At the PBEsol+SOC level, Y2CoAl (P4/mmm) shows a total magnetic moment per atom of 0.16 Bohr magnetons per atom.

At the PBEsol level, a (010) film of MnIr5 (about 11 Å thick) shows a total magnetic moment per atom of 0.30 Bohr magnetons per atom.

According to PBEsol, the (010) surface of WCrO4 (Cmmm) (13.4 Å film) (remark: not the ground state) has a total magnetic moment per atom of 0.54 Bohr magnetons per atom.

At the HSEsol level, the (110) Rh4CoNi5 surface (C2/m, #12) (slab thickness = 10.5 Å) (remark: doubtful: the run may have ended in a false, metastable or unconverged electronic or spin state) shows a total magnetic moment per atom of 1.18 Bohr magnetons per atom.

At the PBEsol level, the (001) surface of CoNi5 (P2/m) (18.0 Å film) shows a total magnetic moment per atom of 0.82 Bohr magnetons per atom.

According to r²SCAN, HfV2SnS8 (Pm) has a total magnetic moment per atom of 0.17 Bohr magnetons per atom.

According to vdW-DF, the (110) TiFe2Rh surface (F-43m, #216) (slab thickness = 6.2 Å) (remark: doubtful) has a total magnetic moment per atom of 1.13 Bohr magnetons per atom.

At the r2SCAN+rVV10 level, LaYPt4Ni6 (Immm) shows a total magnetic moment per atom of 0.32 Bohr magnetons per atom.